With HSE06-D3(BJ)//r²SCAN+rVV10, we obtain for the etch step (*C)3Si(OH) + HBr(g) → (*C)2SiBr(OH) + *CH (HBr breaking the Si-C back bond) on 4H-SiC(0001) with all surface Si atoms passivated by one OH each (periodic slab with a lateral area of 0.98 nm²) (remark: not checked against measurements; on the hexagonally stacked one of this polytype's two terraces) an E_ads = E(surface + reactant) − E(surface) − E(reactant) of -0.33 eV and a product energy minus the sum of the isolated reactant energies of 2.97 eV.

With RPBE//r²SCAN+rVV10, we obtain for the reaction N-H* + SiMe3(NMe2) → N-SiMe2(NMe2)* + CH4 (first ligand exchange) on β-phase Si3N4(0001) with surface group densities of 6.0 nm⁻² (NH2) and 6.0 nm⁻² (NH) (1.50 nm² slab cell) (remark: not checked against measurements) an adsorption energy before reaction, E(adsorbed) − E(separated) of 0.20 eV, a reaction energy ΔE, separated reactants → separated products of -0.18 eV, an overall reaction energy at the best site found, separated reactants to separated products of -0.24 eV, a reaction energy to the adsorbed product state, referenced to the separated reactants, before desorption of 0.01 eV and a desorption energy of the gas-phase product of -0.19 eV.

With HSE06-D3(BJ)//r²SCAN+rVV10, we obtain for the reaction GeH3C4H9(g) → GeH2C4H9* + H* (dissociative adsorption) at two neighbouring rebonded atoms at a step's foot (bare Si and bare Si) on otherwise hydrogen-terminated Si(001) 2x1 surface with rebonded SB-type steps (4.73 nm² slab cell) (remark: not checked against measurements) an adsorption energy before reaction, E(adsorbed) − E(separated) of -0.78 eV and a reaction energy with the separated reactants as the zero of energy, to the product of -3.01 eV.

Calculations on the ligand transfer F* + Hhfac → hfac* + HF, which hands hfac to a top Al atom (originally bonded to 2 O and 2 F) on fluorinated alpha-Al2O3(0001), 10.2 F/nm² (lateral cell area of 1.37 nm²) with rev-vdW-DF2//r²SCAN+rVV10 (remark: not checked against measurements; the starting site has a lower form) yield an E_ads of the reactant prior to reaction (more negative = stronger binding) of -1.02 eV, an overall reaction energy, separated reactants to separated products of -0.46 eV, a reaction energy to the adsorbed products, referenced to the separated reactants, excluding desorption of -0.54 eV and a desorption energy of the volatile product of 0.08 eV.

With HSE06-D3(BJ)//r²SCAN+rVV10, we obtain for the etch step CH3Cl(g) → CH3 (on 1 O) + Cl (on 1 Mg) (CH3Cl breaking its C-Cl bond) on uncovered MgO (100) crystal face (periodic slab with a lateral area of 1.41 nm²) (remark: not checked against measurements) an E_ads = E(surface + reactant) − E(surface) − E(reactant) of -0.47 eV and a product energy minus the sum of the isolated reactant energies of -0.49 eV.

With HSE06-D3(BJ)//r²SCAN+rVV10, we obtain for the ligand transfer O* + Hacac → O-H* + acac*, which hands acac to a top Zr atom (originally bonded to 6 O) on bare monoclinic ZrO2(-111) (1.33 nm² cell) (remark: not checked against measurements) an E_ads of the reactant prior to reaction (more negative = stronger binding) of -1.68 eV, a reaction energy with the separated reactants as the zero of energy of -2.50 eV and a reaction energy (from the separated reactants to the product, in the surface's lowest form found) of -2.64 eV.

Calculations on the etch step HF(g) → F (on 1 In and 1 Zn) + H (on 1 O) (HF splitting its H-F bond, starting over In and O) on uncovered amorphous InGaZnO4 surface (lateral cell area of 1.16 nm²) with HSE06-D3(BJ)//r²SCAN+rVV10 (remark: not checked against measurements; one patch of a glass that a learned potential made) yield an E_ads of the reactant prior to reaction (more negative = stronger binding) of -0.75 eV and a reaction energy with the separated reactants as the zero of energy of -1.53 eV.

Calculations on the reaction Mg-O-H* + Hf(NMe2)4 → Mg-O-Hf(NMe2)3* + HNMe2 (next cycle's ligand exchange; following O-H* + MgCp2 → O-Mg(C5H5)* + CpH and then O-Mg(C5H5)* + H2O → O-Mg(OH)* + CpH; the grafted Mg is bonded to two O and one OH of the surface) on α-cristobalite SiO2(101) surface with a single-silanol density of 4.9 nm⁻² (1.63 nm² slab cell) with r²SCAN+rVV10 (remark: not checked against measurements; other bonds change too; the reference surface relaxed to a lower form) yield an adsorption energy before reaction, E(adsorbed) − E(separated) of -1.91 eV.

Calculations on the reaction N2H4(g) → N2H3* + H* (dissociative adsorption; N2H3 goes to the Al atom and H to the N atom) at two bonded surface atoms (bare Al and bare N) on clean (10-10) surface of AlN (1.23 nm² slab cell) with ωB97M-V//r²SCAN+rVV10 (remark: not checked against measurements) yield an adsorption energy before reaction, E(adsorbed) − E(separated) of -2.61 eV and a reaction energy with the separated reactants as the zero of energy, to the product of -3.71 eV.

With r²SCAN+rVV10, we obtain for the reaction H2(g) + Cl* → H* + HCl(g) (exchange with a surface group; the molecule's H atom bonds to the surface group's Cl atom, and the rest of the molecule stays on the surface) at a surface Ga atom on otherwise bare GaN(11-20) (H* on an N next to the site, 1.14 nm² cell) (remark: not checked against measurements) an adsorption energy before reaction, E(adsorbed) − E(separated) of -0.20 eV, a reaction energy ΔE, separated reactants → separated products of 1.20 eV, a reaction energy to the adsorbed product state, referenced to the separated reactants, before desorption of 0.45 eV and a desorption energy of the gas-phase product of 0.75 eV.

With HSE06-D3(BJ)//r²SCAN+rVV10, we obtain for the reaction O-Hf(C5H5)(NMe2)2* + H2O → O-Hf(C5H5)(NMe2)(OH)* + HNMe2 (co-reactant's ligand exchange; following O-H* + HfCp(NMe2)3 → O-Hf(C5H5)(NMe2)2* + HNMe2; the grafted Hf is bonded to one O of the surface) on non-crystalline Ta2O5 with 4.7 surface OH per nm² (1.27 nm² slab cell) (remark: not checked against measurements; one patch of a glass that a learned potential made) an adsorption energy before reaction, E(adsorbed) − E(separated) of -0.70 eV and an overall reaction energy at the best site found, separated reactants to separated products of -1.03 eV.

Calculations on the etch step (*Ge)(*Si)SiCl2 + HCl(g) → (*Ge)SiCl3 + *SiH (HCl breaking the Si-Si back bond; once the site has reacted with 1 Cl2) on Si0.5Ge0.5(100)-(2×1), with one Cl on each dimer atom (1.22 nm² cell) with RPBE//r²SCAN+rVV10 (remark: not checked against measurements; includes the strain of a crowded layer; one random arrangement of the alloy) yield an E_ads of the reactant prior to reaction (more negative = stronger binding) of 0.06 eV and a reaction energy with the separated reactants as the zero of energy of -0.23 eV.

Calculations on the etch step *Sr + *OH + HCl(g) → *Sr-Cl + H2O(g) (HCl turning OH into H2O, with its Cl going to Sr; once the site has reacted with 1 HCl) on SrTiO3(001) (tetragonal phase, SrO termination, no adsorbates) (lateral cell area of 1.21 nm²) with r²SCAN+rVV10 (remark: not checked against measurements) yield an E_ads of the reactant prior to reaction (more negative = stronger binding) of -0.71 eV, an overall reaction energy, separated reactants to separated products of -0.93 eV, a reaction energy to the adsorbed products, referenced to the separated reactants, excluding desorption of -2.03 eV and a desorption energy of the volatile product of 1.10 eV.

With HSE06-D3(BJ)//r²SCAN+rVV10, we obtain for the reaction (O)2Hf(NMe2)2* + H2O → (O)2Hf(NMe2)(OH)* + HNMe2 (co-reactant's ligand exchange; following O-H* + Hf(NMe2)4 → O-Hf(NMe2)3* + HNMe2 and then O-H* + O-Hf(NMe2)3* → (O)2Hf(NMe2)2* + HNMe2; the grafted Hf is bonded to four O of the surface) on monoclinic HfO2(-111) ALD starting surface with 2.3 terminal hydroxyls and 2.3 bridging hydroxyls (OH) per nm² (1.31 nm² slab cell) (remark: not checked against measurements) an adsorption energy before reaction, E(adsorbed) − E(separated) of -1.43 eV, a reaction energy ΔE, separated reactants → separated products of -0.38 eV, a reaction energy to the adsorbed product state, referenced to the separated reactants, before desorption of -1.60 eV and a desorption energy of the gas-phase product of 1.22 eV.

With HSE06-D3(BJ)//r²SCAN+rVV10, we obtain for the reaction O-Ti(NMe2)3* + H2O → O-Ti(NMe2)2(OH)* + HNMe2 (co-reactant's ligand exchange; following O-H* + Ti(NMe2)4 → O-Ti(NMe2)3* + HNMe2; the grafted Ti is bonded to one O of the surface) on hydroxylated anatase-phase TiO2 (001), terminal OH site density 4.7 per nm² (1.28 nm² slab cell) (remark: not checked against measurements) an adsorption energy before reaction, E(adsorbed) − E(separated) of -0.68 eV, a reaction energy ΔE, separated reactants → separated products of -0.40 eV, an overall reaction energy at the best site found, separated reactants to separated products of -0.56 eV, a reaction energy to the adsorbed product state, referenced to the separated reactants, before desorption of -0.68 eV and a desorption energy of the gas-phase product of 0.28 eV.

Calculations on the ligand transfer F* + AlCl(CH3)2 → Cl* + AlF(CH3)2, which hands Cl to a top Ga atom (originally bonded to 6 F) on sixfold-coordinated site on GaF3(01-12) (lateral cell area of 2.01 nm²) with r²SCAN+rVV10 (remark: not checked against measurements) yield an E_ads of the reactant prior to reaction (more negative = stronger binding) of -2.52 eV, an overall reaction energy, separated reactants to separated products of -0.43 eV, a reaction energy to the adsorbed products, referenced to the separated reactants, excluding desorption of -3.09 eV and a desorption energy of the volatile product of 2.66 eV.

With RPBE//r²SCAN+rVV10, we obtain for the etch step (*Ge)3GeCl + H2O(g) → (*Ge)2GeCl(OH) + *GeH (H2O breaking the Ge-Ge back bond) on (111) surface of germanium with every outermost atom terminated by a single chlorine atom (periodic slab with a lateral area of 1.25 nm²) (remark: not checked against measurements) an E_ads = E(surface + reactant) − E(surface) − E(reactant) of 0.04 eV and a product energy minus the sum of the isolated reactant energies of 1.75 eV.

With rev-vdW-DF2//r²SCAN+rVV10, we obtain for the ligand transfer O* + Hhfac → O-H* + hfac*, which hands hfac to a top Sn atom (originally bonded to 5 O) on (110) face of rutile SnO2 without adsorbates (lateral cell area of 1.29 nm²) (remark: not checked against measurements; sensitive to the slab's thickness) an E_ads of the reactant prior to reaction (more negative = stronger binding) of -1.24 eV and a reaction energy with the separated reactants as the zero of energy of -2.51 eV.

With rev-vdW-DF2//r²SCAN+rVV10, we obtain for the ligand transfer F* + NbCl5 → Cl* + NbFCl4, which hands Cl to the added Al atom (originally bonded to 5 F) on defective α-AlF3(01-12) surface with one AlF3 added as an ad-unit (lateral cell area of 1.92 nm²) (remark: not checked against measurements) an E_ads of the reactant prior to reaction (more negative = stronger binding) of -1.46 eV, an overall reaction energy, separated reactants to separated products of 0.10 eV, a reaction energy to the adsorbed products, referenced to the separated reactants, excluding desorption of -1.24 eV and a desorption energy of the volatile product of 1.33 eV.

With RPBE//r²SCAN+rVV10, we obtain for the reaction SiH4(g) + Cl* → H* + SiH3Cl(g) (exchange with a surface group; the two bonds swap partners) at a surface Si atom on Cl-covered Si(001)-2×1, with one P atom just under the site (2.36 nm² slab cell) (remark: not checked against measurements) an adsorption energy before reaction, E(adsorbed) − E(separated) of 0.08 eV, a reaction energy ΔE, separated reactants → separated products of -0.20 eV and a reaction energy to the adsorbed product state, referenced to the separated reactants, before desorption of 0.95 eV.

With rev-vdW-DF2//r²SCAN+rVV10, we obtain for the reaction H2S → SH* + H* (dissociative adsorption) on O-precovered Ru(0001) (0.25 ML, hcp hollows, 2×2 overlayer) (1.01 nm² slab cell) (remark: not checked against measurements) an adsorption energy before reaction, E(adsorbed) − E(separated) of -1.27 eV, a reaction energy with the separated reactants as the zero of energy, to the product of -0.98 eV and a reaction energy for the lowest-energy site found, from separated reactants to product of -1.81 eV.

Calculations on the reaction Ru(dmbd)(CO)3 → Ru(dmbd)(CO)2* + CO* (dissociative adsorption; dmbd = 2,3-dimethylbutadiene) on bare Co(0001) (0.84 nm² cell) with RPBE//r²SCAN+rVV10 (remark: not checked against measurements) yield an adsorption energy before reaction, E(adsorbed) − E(separated) of 0.08 eV, a reaction energy with the separated reactants as the zero of energy, to the product of -0.46 eV and a reaction energy for the lowest-energy site found, from separated reactants to product of -0.48 eV.

Calculations on the ligand transfer F* + SiHCl(CH3)2 → H* + SiFCl(CH3)2, which hands H to a top Zn atom (originally bonded to 4 F and 1 O) on (10-10) surface of fluorinated wurtzite-type ZnO, 11.9 F atoms/nm² (lateral cell area of 1.34 nm²) with RPBE//r²SCAN+rVV10 (remark: not checked against measurements; the surface is metastable, as it has a lower form) yield an E_ads of the reactant prior to reaction (more negative = stronger binding) of 0.48 eV and a reaction energy with the surface in its lowest-energy configuration found, separated reactants to separated products of -0.50 eV.

Calculations on the etch step NF3(g) → F (on 1 Ru) + NF2 (on 1 Ru) (NF3 breaking its N-F bond) on RuAl(110) at zero adsorbate coverage (lateral cell area of 1.00 nm²) with r²SCAN+rVV10 (remark: not checked against measurements; r2SCAN+rVV10's magnetism here may be an artefact) yield an E_ads of the reactant prior to reaction (more negative = stronger binding) of -0.72 eV and a reaction energy with the separated reactants as the zero of energy of -2.69 eV.

Calculations on the reaction Mg(C5H5)2(g) + H* → MgC5H5* + C5H6(g) (exchange with a surface group; the molecule's C atom bonds to the surface group's H atom, and the rest of the molecule stays on the surface) at a surface N atom on H-covered In0.25Ga0.75N(000-1) (H on three top atoms in four, 1.11 nm² cell) with rev-vdW-DF2//r²SCAN+rVV10 (remark: not checked against measurements; one random arrangement of the alloy) yield an adsorption energy before reaction, E(adsorbed) − E(separated) of -1.01 eV, a reaction energy ΔE, separated reactants → separated products of 0.04 eV, a reaction energy to the adsorbed product state, referenced to the separated reactants, before desorption of -0.40 eV and a desorption energy of the gas-phase product of 0.44 eV.